We ran hybrid DFT (HSE06) on a La vacancy defect next to a Ga-on-La substitution in A-lanthanum oxide (in the most stable geometry along its diffusion pathway) (remark: a rival form or path lies close; not checked against measurements) and found that its lowest eigenvalue of the elastic dipole tensor in charge state -3, with the Fermi level at the VBM (positive for lattice expansion) is -4.7 eV, its intermediate principal component of the defect elastic dipole in charge state -3, Fermi energy at the valence-band maximum, positive for a defect that expands the host is 0.0 eV and its maximum eigenvalue of the elastic dipole tensor P<sub>ij</sub> for q = -3 and E<sub>F</sub> = E<sub>VBM</sub> (positive = expansive) is 3.6 eV.